{"compound": "m-Hf₀.₅Zr₀.₅O₂ (001) slab in vacuum (P21/c, 6 cation layers)", "system": "alternating Hf and Zr planes, 1 HF adsorbed per 27 Å² cell on each surface", "method": "HSE06 on r2SCAN+rVV10 geometries", "remark": "not checked against measurements; sensitive to the arrangement of H", "absolute vacuum-level difference between the two surfaces [eV]": 0.10, "ΔIP vs. bare film (bulk VBM reference, mean of both surfaces) [eV]": 0.19}
{"compound": "Pca2_1 ZrO₂ (110) slab in vacuum (8 cation layers)", "system": "P ∥ c, 4 H₂O(ads) per face, 37 Å² cell", "method": "r2SCAN on r2SCAN+rVV10 geometries", "remark": "not checked against measurements; some molecules are loosely bound and turn easily; sensitive to the arrangement of H", "absolute vacuum-level difference between the two surfaces [eV]": 0.00}
{"compound": "nonpolar o-phase (Pbcn) HfO₂ (110) film with 4 layers of metal ions and vacuum on both sides", "system": "top and bottom surfaces each with 2 H₂O added per 39 Å², Miller indices of the 4.9 × 5.7 × 5.2 Å cell", "method": "r2SCAN on r2SCAN+rVV10 geometries", "remark": "not checked against measurements; sensitive to the arrangement of H", "absolute vacuum-level difference between the two surfaces [eV]": 0.01}
{"compound": "self-supporting (001)-cut sheet of tetragonal anatase (I41/amd) TiO₂ made up of 6 layers of cations", "system": "2 by 2 cell, each surface having taken up 1 H₂O for every 57 Å²", "method": "LDA on r2SCAN+rVV10 geometries", "remark": "not checked against measurements; sensitive to the arrangement of H", "absolute vacuum-level difference between the two surfaces [eV]": 0.00}
{"compound": "unsupported (101̄0) slab of corundum-type α-Al₂O₃ (space group R3̄c) containing 12 cation layers", "system": "top and bottom surfaces each with 3 H₂O added per 62 Å², Miller indices of the 4.8 × 4.8 × 13.0 Å cell", "method": "r2SCAN+rVV10", "remark": "not checked against measurements; sensitive to the arrangement of H", "absolute vacuum-level difference between the two surfaces [eV]": 0.00}
{"compound": "a free-standing (100) film of 8 cation layers cut from rock salt (Fm-3m) MgO", "system": "2×2 cell, with 2 HCl taken up on each face per 35 Å² cell", "method": "r2SCAN on r2SCAN+rVV10 geometries", "remark": "not checked against measurements; sensitive to the arrangement of H", "absolute vacuum-level difference between the two surfaces [eV]": 1.65}